DFT results

| Compound | System | Functional | Remark | Result |
|---|---|---|---|---|
| a-Al2O3 (7.2 OH/nm²) | surface O atom (bonded to H and Al, and to Al of the adsorbate; 0.5 Å below the adsorbate-free surface's top heavy atom) beside intact adsorbed AlEt3, coverage 0.90 per nm² | r2SCAN+rVV10 | one small patch, and a learned potential made the glass; the surface is metastable, as it has a lower form | d(O–H) 0.96 Å; d(O–Al) 1.85 Å; substrate–adsorbate bond distance d(O–Al) 1.89 Å |
| a-SiO2 (4.1 OH/nm²) | surface O atom (bonded to H and Si, and to Mg of the adsorbate; level with the adsorbate-free surface's top heavy atom; one of 2 alike) beside intact adsorbed MgCp2, coverage 0.69 per nm² | r2SCAN+rVV10 | one small patch, and a learned potential made the glass; the surface is metastable, as it has a lower form; partly dissociated, with a bond stretched by over 18% | d(O–H) 1.01 Å; d(O–Si) 1.61 Å; substrate–adsorbate bond distance d(O–Mg) 2.04 Å |